Simulation summary

## aniline adsorbed on bare Pt(111), coverage 0.94 per nm², intact
rev-vdW-DF2 results
shortest bond from adsorbate C to surface Pt: 2.15 Å